Q: What does DFT (r2SCAN) give for gold-197 Mössbauer spectra of ScAu2Zn2Ga (space group P-3m1)?
A: The Au quadrupole splitting is 1.86 mm/s, the principal component of the electric field gradient at the gold site is 17.5 ×10²¹ V/m² and the asymmetry parameter η of the Au EFG tensor is 0.00.

Task: estimate the DFT (r2SCAN) result for iridium-193 Mössbauer spectra of La2IrAgC (space group P4/mmm).
Answer: Ir quadrupole splitting -10.64 mm/s, principal component of the electric field gradient at the iridium site -69.0 ×10²¹ V/m² and asymmetry parameter η of the Ir EFG tensor 0.00

Q: What does DFT (r2SCAN) give for iridium-193 Mössbauer spectra of MgIrGa5 (space group P4/mmm)?
A: The Ir quadrupole splitting is 1.60 mm/s, the principal component of the electric field gradient at the iridium site is 10.3 ×10²¹ V/m² and the asymmetry parameter η of the Ir EFG tensor is 0.00.

Q: What does DFT (r2SCAN) give for the 197Au Mössbauer spectrum of Mn4Pd5Au (space group C2/m)?
A: The Au quadrupole splitting is 1.50 mm/s, the principal component of the electric field gradient at the gold site is 12.6 ×10²¹ V/m² and the asymmetry parameter η of the Au EFG tensor is 0.91.

Task: estimate the r²SCAN+rVV10 result for the 197Au Mössbauer spectrum of TlMgAuSe2 (space group P2/c).
Answer: Au quadrupole splitting -5.28 mm/s, principal component of the electric field gradient at the gold site -48.7 ×10²¹ V/m² and asymmetry parameter η of the Au EFG tensor 0.36

Task: estimate the DFT (r2SCAN) result for gold-197 Mössbauer spectra of Ta4AuSiC2 (space group P-6m2).
Answer: Au quadrupole splitting -4.55 mm/s, principal component of the electric field gradient at the gold site -42.9 ×10²¹ V/m² and asymmetry parameter η of the Au EFG tensor 0.00

Q: What does DFT (r2SCAN) give for gold-197 Mössbauer spectra of LaAu4Zn2 (space group I4/mmm)?
A: The Au quadrupole splitting is 1.61 mm/s, the principal component of the electric field gradient at the gold site is 14.7 ×10²¹ V/m² and the asymmetry parameter η of the Au EFG tensor is 0.41.

Task: estimate the DFT (r2SCAN) result for iridium-193 Mössbauer spectra of SrTiTaIr2 (space group I-4m2).
Answer: Ir quadrupole splitting -4.06 mm/s, principal component of the electric field gradient at the iridium site -26.1 ×10²¹ V/m² and asymmetry parameter η of the Ir EFG tensor 0.25

Task: estimate the DFT (r2SCAN) result for iridium-193 Mössbauer spectra of ScRh2IrB (space group P4/mmm).
Answer: Ir quadrupole splitting -3.19 mm/s, principal component of the electric field gradient at the iridium site -20.7 ×10²¹ V/m² and asymmetry parameter η of the Ir EFG tensor 0.00

Q: What does DFT (r2SCAN) give for the 197Au Mössbauer spectrum of Sr8PdAu2 (space group C2/m)?
A: The Au quadrupole splitting is -1.26 mm/s, the principal component of the electric field gradient at the gold site is -11.6 ×10²¹ V/m² and the asymmetry parameter η of the Au EFG tensor is 0.34.

Task: estimate the DFT (r2SCAN) result for iridium-193 Mössbauer spectra of Mg3RhIr2Sn3 (space group P-62m).
Answer: Ir quadrupole splitting 1.55 mm/s, principal component of the electric field gradient at the iridium site 10.0 ×10²¹ V/m² and asymmetry parameter η of the Ir EFG tensor 0.00

Task: estimate the DFT (r2SCAN) result for iridium-193 Mössbauer spectra of BaPdIrO6 (space group P312).
Answer: Ir quadrupole splitting 1.64 mm/s, principal component of the electric field gradient at the iridium site 10.6 ×10²¹ V/m² and asymmetry parameter η of the Ir EFG tensor 0.00

Q: What does DFT (r2SCAN) give for gold-197 Mössbauer spectra of Ti2PtAu (space group P4/mmm)?
A: The Au quadrupole splitting is -1.68 mm/s, the principal component of the electric field gradient at the gold site is -15.8 ×10²¹ V/m² and the asymmetry parameter η of the Au EFG tensor is 0.00.

Q: What does DFT (r2SCAN) give for gold-197 Mössbauer spectra of Zr4AuC2As (space group P-6m2)?
A: The Au quadrupole splitting is -2.44 mm/s, the principal component of the electric field gradient at the gold site is -23.0 ×10²¹ V/m² and the asymmetry parameter η of the Au EFG tensor is 0.00.

Task: estimate the r²SCAN+rVV10 result for gold-197 Mössbauer spectra of Au2SbTe2 (space group P-3m1).
Answer: Au quadrupole splitting 0.64 mm/s, principal component of the electric field gradient at the gold site 6.06 ×10²¹ V/m² and asymmetry parameter η of the Au EFG tensor 0.00

Q: What does DFT (r2SCAN) give for the 197Au Mössbauer spectrum of Ag2MnAuCl8 (space group P-1)?
A: The Au quadrupole splitting is -0.66 mm/s, the principal component of the electric field gradient at the gold site is -5.91 ×10²¹ V/m² and the asymmetry parameter η of the Au EFG tensor is 0.57.